PET-OMat-S (machine-learned potential) gives monoclinic Co₄Fe₅Ge(100) surface (C2/m) (17.2 Å thick) an E_surf of 2.74 J m-2.
rev-vdW-DF2 predicts that the point defect Sn_Ta in γ′-Co₃Ta (sublattice concentration 1/8) has an electronic density of states near the Fermi level (within about 0.4 eV) of 1.163 states/eV per atom.
PET-OMat-S (machine-learned potential) gives tetragonal NiFe₂As(110) surface (I4̄) (12.9 Å thick) an E_surf of 0.87 J m-2.
OFR2 gives orthorhombic TiTa₄C₅ (Immm) (remark: doubtful: it includes the strain energy of another functional's geometry) an enthalpy of formation of -0.81 eV atom⁻¹.
GGA-PBEsol predicts that trigonal Ir₃Si₂ (P3̄m1) has an electronic density of states near the Fermi level (within about 0.2 eV) of 0.201 states/eV per atom, a VRH shear modulus G of 115.2 GPa, a Hill Young's modulus EH of 302.2 GPa, an elastic modulus C11 of 444.3 GPa, an elastic modulus C12 of 195.9 GPa and an elastic modulus C13 of 210.0 GPa.
GGA-PBEsol gives Pd2Co8Ni (C2/m) a net magnetization of 1.35 μ_B/atom.
HSE06 hybrid DFT gives orthorhombic TiV₂O₅ (Cmcm) a net magnetization of 0.50 μ_B/atom.
optB88-vdW gives the point defect K_Ba (14-fold site) in hexagonal Al₅InSrBa₄ (P6̄m2) (sublattice concentration 1/12) (remark: doubtful: it includes the strain energy of another functional's geometry) an energy of substitution of 1.00 eV.
r2SCAN+rVV10 gives the point defect Ni_Pt (next to 6 Y) in cubic Ga₄Pt₁₃Y₆ (Im3̄m) (sublattice concentration 1/26) (remark: doubtful: it includes the strain energy of another functional's geometry) an energy of substitution of 2.21 eV.
r2SCAN meta-GGA predicts that LiMn2Rh3 (P4/mmm) has a calculated electronic band gap of 0.00 eV.
MS-PBEl predicts that the point defect v_As⁰ (site 1 of 3) in trigonal AlIn₅As₆ (P31m) (supercell of 36 atoms) has a calculated widest band gap in the vicinity of the Fermi level of 0.351 eV and a calculated gap between the highest occupied and lowest unoccupied levels of 0.000 eV.
r2SCAN meta-GGA predicts that monoclinic ordered Ba₀.₅Sr₀.₅Si₂ (P2/m) has a volume per atom of 24.6 Å3/atom.
PET-OMat-S+D3(BJ) (machine-learned potential) gives the point defect v_Br⁰ (site 8 of 8) in orthorhombic ThHfCa₂Br₁₂ (Pmm2) (vs. pure elements, 32 atoms/cell) an energy of formation of 2.85 eV.
r2SCAN meta-GGA predicts that Y5RhPd4 (P4/mmm) has a volume per atom of 21.1 Å3/atom.
DFT-LDA predicts that tetragonal Al₄CoSc₂Ge₂(100) surface (I4/mmm) (8.0 Å thick) (remark: doubtful: it includes the strain energy of another functional's geometry) has an E_surf of 1.67 J m-2.
DFT-LDA gives VCr4Al (P4/mmm) an electronic density of states near the Fermi level (within about 0.2 eV) of 1.043 states/eV per atom and a largest single-site spin moment (m_max) of 0.000 μB.